Calculated properties

[a collision-limit estimate on ωB97M-V//PBE0-D3(BJ)] gas-phase reaction TeMe(hmds) → TeMe + hmds, hmds: bis(trimethylsilyl)amido (remark: not checked against measurements; spin-orbit coupling is treated only roughly): log₁₀ of the upper-bound high-pressure-limit rate coefficient in s⁻¹ at 200 °C = -6.1, log₁₀ of the upper-bound high-pressure-limit rate coefficient in s⁻¹ at 300 °C = -1.6, log₁₀ of the upper-bound high-pressure-limit rate coefficient in s⁻¹ at 400 °C = 1.5
[LDA] anatase-type TiO2 with Ti-site co-doping by 1 Be and 2 Ta per 8 formula units, minimum-energy configuration among those examined, at zero applied stress (remark: the same calculation in r2SCAN+rVV10 missed its lab check; the rutile cell is partly reconstructed; these methods wrongly put other TiO2 phases below rutile): energy relative to rutile = 47.7 meV per formula unit
[rev-vdW-DF2] CH2C adsorbed on the N termination of epsilon-TaN(10-11): closest C(ads)–Ta(surf) contact = 2.15 Å, length of the C–C bond in the adsorbed state = 1.40 Å, C–H bond length in the adsorbate = 1.10 Å
[optB88-vdW//rev-vdW-DF2] the reaction Al(C2H5)2(dmap)* → Al(C2H5)2* + dmap* on Al/Ni-terminated NiAl(110), dmap: 1-dimethylamino-2-propoxide (remark: the same calculation in rev-vdW-DF2 missed its lab check): activation energy from the adsorbed reactant = 0.83 eV, energy of the activated complex relative to the reactant in the gas phase = -1.03 eV